Computed values

A neutral Ir vacancy (VIr) in intermetallic Zr$_2$IrCo (R$\bar{3}$m, #166) (32-atom cell) was studied in PBEsol+DMFT, where its maximum long-time d-shell magnetic moment in the paramagnetic phase equals 1.167 μB and its largest instantaneous d-electron local moment equals 1.671 μB.
ordered W$_{0.8}$Mo$_{0.2}$(1 0 0) (I4/m, #87) (7.0 Å film) was studied in PBEsol+DMFT, where its maximum long-time d-shell magnetic moment in the paramagnetic phase equals 0.102 μB, its largest instantaneous d-electron local moment equals 1.768 μB and its m*/m$_{band}$ equals 1.036.
Within PBEsol+DMFT, an As atom occupying a P lattice site (AsP) in MnBaP$_2$S$_8$ (P$\bar{3}$, #147) (1 in 6) is found to have a maximum long-time d-shell magnetic moment in the paramagnetic phase of 3.272 μB and a largest instantaneous d-electron local moment of 3.494 μB.
cubic TmNi4Au (F-43m) was studied in PBEsol+DMFT, where its maximum long-time d-shell magnetic moment in the paramagnetic phase equals 0.187 μB and its largest instantaneous d-electron local moment equals 1.015 μB.